crystal & symmetry & system & method & remark & result \\
\hline
c-In$_{2}$O$_{3}$ & - & Bi$_{\mathrm{In}}$, charge 0, on the In site with 6 O at 2.13 to 2.23 Å, atom: O with 3 In at 2.13 to 2.23 Å and 1 Bi at 2.33 Å, 2.3 Å from the defect & r2SCAN ΔSCF & such values missed their lab check & ΔBE(O 1s) vs. defect-free bulk -0.11 eV; initial-state component of the oxygen 1s XPS chemical shift, referenced to the defect-free host 0.09 eV; final-state contribution to the O 1s core-level shift relative to the perfect crystal -0.20 eV \\
low-cristobalite SiO$_{2}$ (101) facet carrying trimethylsilyloxy groups at 2.4/nm² and OH at 2.4/nm² & - & Ga atom (bonded to 3 C, and to O of the surface) of intact adsorbed GaMe3, areal coverage of 0.61 per square nanometer & r2SCAN ΔSCF on r2SCAN+rVV10 geometries & its lab check passed, but had no case like this; one of several forms of this termination; its calibration, in a metal, may not carry over & Ga 2p3/2 XPS binding energy referred to the vacuum level of the surface before adsorption and calibrated to a single measured peak 1121.30 eV \\
amorphous InGaZnO$_{4}$ with an areal OH density of 6.9 groups/nm² & - & reaction O-H* + Ti(NMe2)4 → O-Ti(NMe2)3* + HNMe2 (first ligand exchange), 1.16 nm² surface cell & rev-vdW-DF2//r2SCAN+rVV10 & r2SCAN+rVV10 missed its lab check on barriers; a barrierless path may exist; one patch of a glass that a learned potential made; other bonds change too & E$_{a}$ from the start of the path 0.00 eV; apparent activation energy (TS relative to the separated reactants) -1.79 eV; reverse activation barrier measured from the adsorbed final state 0.71 eV; overall reaction barrier, maximum energy rise from any state to a subsequent state, including product desorption 0.50 eV \\
orthorhombic Hf0.5Zr0.5O2(100) on amorphous SiO2 & - & Zr atom (bonded to 6 O at 2.06 to 2.33 Å; 2.3 Å from the defect's centre; 0.9 Å into the orthorhombic Hf0.5Zr0.5O2 from the interface) at an O vacancy (charge -2; 0.3 Å into the orthorhombic Hf0.5Zr0.5O2 from the interface) in a stack & PBEsol ΔSCF on HSE06 geometries & atoms' shifts narrowly missed their lab check; one small model of the interface; the alloy is an ordered stand-in & core-level Zr 3d binding-energy shift (relative to the mean line inside the orthorhombic Hf0.5Zr0.5O2 without the defect) -1.57 eV; initial-state part of the Zr 3d shift (relative to the mean line inside the orthorhombic Hf0.5Zr0.5O2 without the defect) -0.97 eV; final-state (screening) component of the Zr 3d binding-energy shift with respect to the mean peak position inside the orthorhombic Hf$_{0.5}$Zr$_{0.5}$O$_{2}$ without the defect -0.60 eV \\
amorphous AlF3 & - & reaction Al* + F* + Ga(NMe2)3(g) → Al(NMe2)* + GaF(NMe2)2(g) at a top Al atom (originally bonded to 5 F), 1.39 nm² cell & HSE06-D3(BJ)//r2SCAN+rVV10 & not checked against measurements; one site of one small amorphous model & energy change on ligand uptake 0.20 eV \\
rock-salt TiN & Fm-3m & V$_{\mathrm{N}}$-mediated C$_{\mathrm{N}}$ diffusion, path: the lowest for long-range travel & r²SCAN & a rival form or path lies close; not checked against measurements & pressure derivative of the migration barrier, dE_m/dP 4.0 Å3; strain derivative of the migration barrier for biaxial strain in the (001) plane (tensile positive), minimum over orientations -347 meV/%; rate of change of the diffusion barrier with equibiaxial tensile strain in the (001) plane, highest value over orientations 0 meV/%; smallest signed change in migration barrier per unit tensile strain over all orientations, uniaxial stress along [100] -142 meV/%; maximum strain derivative of the migration barrier over orientations, uniaxial stress along [100] (tensile strain positive) 142 meV/% \\
clean Si(001)-2×1, with its top three layers of Ge & - & reaction SiH3CH3(g) → SiH2CH3* + H* (dissociative adsorption) at the two atoms of one dimer (bare Ge and bare Ge), 2.36 nm² cell & rev-vdW-DF2//r2SCAN+rVV10 & not checked against measurements & adsorption energy of the reactant before it reacts (negative values mean binding) -0.38 eV; reaction energy relative to the separated reactants -1.22 eV \\
a-Si$_{4}$O$_{5}$N$_{2}$ & - & reaction Si-N + H2O → Si-OH + H-N of one molecule with one Si-N bond, one typical 1.76 Å Si–N bond, bonded neighbours: 3 O and 1 N for the target Si, 3 Si for the outgoing N, whose back-bonds lie at 111° and 119° to the bond & rev-vdW-DF2 on r2SCAN+rVV10 geometries & not checked against measurements; a learned potential made the glass & energy of the unreacted molecule adjacent to the bond vs. the isolated molecule and guest-free glass -0.25 eV \\
near-interface O dangling bond back-bonded to two Al for amorphous Al$_{2}$O$_{3}$ on monolayer WSe$_{2}$ & - & 1.3 angstroms inside the Al$_{2}$O$_{3}$ (amorphous) from interface 1 & HSE06+D3(BJ) & one site in one model; shallow levels aren't counted; a metastable neutral radical may be missing & energetically favoured defect charge q throughout the energy gap of single-layer WSe$_{2}$ -1 e \\
Ca5Pd6Ge6 & Im-3m & r2SCAN structure & r²SCAN & - & v$_{F}$ (Fermi-surface average) 6.69 ×10⁵ m/s \\
gas-phase reaction SiCl3(CH2CH2CH3) + Si(OSiH3)3 → SiCl2(CH2CH2CH3) + SiCl(OSiH3)3 & - & second reactant: a molecular model of an E′ centre, which is a threefold Si with an unpaired electron; surface modeled: silica & ωB97X-D3(BJ) & - & bond length r(Si–Cl) (reactant 1, reacting bond) 2.04 angstrom; Mayer bond order (MBO) of the reactive Si–Cl bond in the first reactant 1.20; Hirshfeld charge of Si in the first reactant 0.36 e \\
bare Ru(0001) surface & - & reaction RuO4 → RuO3* + O*, 1.01 nm² supercell, gas pressure 10 Pa & transition-state theory on rev-vdW-DF2//r2SCAN+rVV10 & this method missed its lab check on sticking probabilities; a higher saddle may lie on the way; a lower, reacted state exists; other bonds change too; the path was followed in a higher electronic state & log10 of the probability of reaction per gas-surface collision at 250 °C 0.0 \\
Si_N(inner) in freestanding 1L MoSi$_{2}$N$_{4}$ & - & - & rev-vdW-DF2 & the same atoms are lower as another defect; such values missed their lab check & acceptor level (-/0) above E$_{v}$ 0.41 eV; acceptor level (-/0) below E$_{c}$ 1.36 eV; (0/-1) charge transition level relative to the vacuum level -5.17 eV \\
TiAlN2 & I41/amd & O migration by the interstitial mechanism, at rest O takes a site of N and pushes that atom out, in the fastest direction, within the (001) plane, under 1 bar each of H2O and H2, as if the solution stayed dilute and no compound formed & RPBE + harmonic transition-state theory on rescaled r2SCAN geometries and vibrations & not checked against measurements & base-10 logarithm of the permeability in atoms per meter per second at 100 °C -49.8; base-10 logarithm of the permeability in atoms per meter per second at 400 °C -18.8; base-10 logarithm of the permeability in atoms per meter per second at 800 °C -4.2 \\
wurtzite GaN doped with 33.3% In on the cation sites & - & (0001) thin film, -1% epitaxial strain, one Ga$_{32}$In$_{16}$N$_{48}$ SQS supercell, lowest unconstrained path found for ferroelectric switching of 48 f.u. & DFT-LDA & not checked against measurements & ferroelectric switching barrier 117.7 meV per formula unit \\
bare Cu(111) surface & - & RuO4 adsorbed on a full inhibitor layer of ethanethiol (bound by EtSH → C2H5S* + ½ H2; 6.1 per nm²), 1.48 nm² supercell, gas pressure 10 Pa & transition-state theory on rev-vdW-DF2//r2SCAN+rVV10 & not checked against measurements; each molecule is taken to wait as the bound ion; the adsorbed precursor is ionized, so this holds only at about one per cell; with estimated vibrations & log10 of the equilibrium site occupancy (fraction of sites) by the intact molecule at 250 °C, neglecting reactions -4.0 \\